According to DFT-r2SCAN, Ti3Au2In (P4/mmm) (at 8 GPa) (remark: doubtful) has a maximum site-projected spin moment of 0.730 μB.

According to HLE17, Br5 Cs2 Hf1 I1 (I4mm) (+1% biaxial strain in the (110) plane) has a mh* (harmonic average over directions) of 1.492 m_e.

At the DFT (LDA) level, orthorhombic indium monosulfide shows a S-wave velocity of the polycrystalline material of 2.002 km/s and an elastic Debye temperature θD of 236.3 K.

At the PET-OMat-S (machine-learned potential) level, Co3 Mn3 Ni2 (Immm) (+1% biaxial strain in the (100) plane) shows a total energy per atom referenced to zero strain of 0.982 meV/atom and an average of the two in-plane principal stresses (tension taken as positive) of 1.395 GPa.

According to DFT-PBEsol, a two-dimensional structure of magnesium chloride (-0.5% biaxial strain in its plane) has an E_vac − E_VBM of 8.18 eV.

According to DFT-r2SCAN, PbCdSTe (R3m) (at 0.5 GPa) has a calculated lowest direct bandgap of 0.893 eV.

At the mBEEF level, Pt2 S1 Se5 V1 (P3m1) (spins ferromagnetic) shows a net magnetic moment μ of 0.14 μB/atom.

At the DFT-HSE06 level, U3O8 (Cmcm) shows a net magnetic moment μ of 0.18 μB/atom.

According to rev-vdW-DF2, Mo3WSe8 (Cm) has a calculated band gap of 0.88 eV.

At the revTPSS level, Ge1 Li2 Mg1 (F-43m) (on the lattice of Li2MgSi) (remark: doubtful: the gap is so narrow that the bands may be crossed or inverted) shows a calculated lowest direct bandgap of 1.529 eV.

According to TPSSh, Ba1 Cr1 Li2 O4 (I-42m) (spins up-down-up-down) has a maximum site-projected spin moment of 1.771 μB.

At the MS-B86bl level, Mg2Zn2SSe3 (P-421m) shows a V/N of 24.3 Å3/atom.

At the r²SCAN+rVV10 level, KAlO2 (Pbca) (+1.6% biaxial strain in the (001) plane, other dimensions held) shows an electron effective mass m* of 0.43 m_e.

At the DFT-r2SCAN level, C1 Ge1 Si4 Sn2 (Pm) shows a shortest center-to-vertex distance in the Sn coordination polyhedron of 2.335 Å and a longest center-to-vertex distance in the Sn coordination polyhedron of 2.732 Å.

According to DFT-PBEsol, As1 Ga2 In4 P5 (P3m1) (remark: doubtful: the gap is so narrow that the bands may be crossed or inverted) has a calculated lowest direct bandgap of 0.091 eV.

According to DFT-r2SCAN, Ta4 V3 W1 (P4/mmm) has a D(E) averaged from about 0.2 eV below to about 0.2 eV above EF of 1.410 states/eV per atom.

According to r²SCAN+SOC, Bi1 Cu1 In2 Se2 (I-4m2) has a V/N of 28.9 Å3/atom.

At the DFT-r2SCAN level, C1 Co1 Fe2 Y1 (P4/mmm) shows a heat of formation of 0.10 eV/atom.

At the DFT-HSE06 level, Hg2 Pb1 S4 Sn1 (Pmmm) shows a calculated band gap of 0.00 eV.

According to BLYP, Cu1 Ni2 Zr2 (C2/c) has a calculated band gap of 0.00 eV.

At the B3LYP level, corundum-type Mg4Ta2O9 (+1.5% biaxial strain in the (0001) plane, other dimensions held) shows a calculated lowest direct bandgap of 6.145 eV.

According to DFT-r2SCAN, C8 Nb3 Si5 (P3m1) has a V/N of 11.8 Å3/atom.

According to DFT-HSE06, Cd2Hg3Te5 (R3m) (remark: doubtful: differences from other cells or methods may come from unequal k-meshes, smearings or other settings) has a calculated lowest direct bandgap of 0.385 eV.

According to DFT-r2SCAN, LaAu2CdGa2 (P-3m1) has a V/N of 21.1 Å3/atom.

According to DFT-HSE06, CsNaTlBi (R3m) has a calculated lowest direct bandgap of 1.150 eV.

According to DFT-r2SCAN, Ir1 Ru4 V5 (P4/mmm) has a reflectivity at 589 nm of 62.32 %, a refractive index n (λ = 589 nm) of 4.863, an Im(ñ) at 589 nm of 4.153, a refractive index n (λ = 193 nm) of 0.886 and an Im(ñ) at 193 nm of 2.826.

At the DFT-HSE06 level, SrCaSnO4 (Cmcm) shows an a of 5.704 Å, a length of lattice vector b of 12.30 Å, a cell parameter along the c axis of 5.705 Å, a ρ_calc of 5.150 g/cc and a mean NN distance of 2.104 Å.

At the DFT (LDA) level, Pb1 U1 (P4/mmm) shows a D(E) averaged from about 0.2 eV below to about 0.2 eV above EF of 2.993 states/eV per atom, an average Fermi velocity of 1.606 10⁵ m/s, an electron spin polarization in an energy window around EF of 60.82 % and a maximum site-projected spin moment of 2.126 μB.

At the DFT-HSE06 level, Cd3 Fe2 Y4 (P2/m) (spins ferromagnetic) shows a calculated band gap of 0.00 eV.

According to mBEEF, MgPb2Sn2Se5 (R3m) (on the lattice of MgPb2Sn2S5) has a D(E) averaged from about 0.2 eV below to about 0.2 eV above EF of 0.029 states/eV per atom.

According to DFT-PBEsol, Cr1 O12 W3 (Cm) (at 20 GPa) has a V/N of 12.3 Å3/atom.

At the rMS-RPBEl level, C5 Mo1 Si2 Ta2 (P3m1) (P3m1 order with 0% unlike pairs) shows a D(E) averaged from about 0.4 eV below to about 0.4 eV above EF of 0.357 states/eV per atom.